Computed values

rev-vdW-DF2 predicts that the band of the rock of CH3 bonded to Si (mixed with the wag of SiH2 bonded to C and Ge; 2 modes per cell) at the reacting site after the step SiH3CH3(g) → SiH2CH3* + H* (at two bonded surface atoms (bare Ge and bare Ge)) on otherwise H-terminated Ge(110) (simulation cell of 1.4 nm²) (remark: not checked against measurements; the product may have lower forms) has an infrared intensity (per cell, field normal to the surface) of 94 km/mol.